Computed values

Task: estimate the PBEsol result for Ti4C3 (R-3m).
Answer: G 75 GPa and tensile modulus 199 GPa

Task: estimate the r2SCAN result for Li2ZrAlB8 (P6/mmm, hexagonal).
Answer: G 110 GPa and tensile modulus 258 GPa